NiSn (P6₃/mmc, #194) by LDA -> average DOS within approximately ±0.2 eV of the Fermi level 0.525 states/eV per atom, mean Fermi velocity ⟨v_F⟩ 6.961 10⁵ m/s